Calculated properties

double perovskite Ba2InNbO6, (100) surface, outermost layer InNbO4, subsurface O and, on the other side, outermost layer O, subsurface 2 Ba | r2SCAN meta-GGA | averaged surface energy E_surf: 1.15 J m⁻² | occupied surface-state energy referenced to the valence band top: 0.61 eV | unoccupied surface-state depth (E_c − E_ss): 0.64 eV | mean tensile surface stress averaged over in-plane directions: 2.1 N/m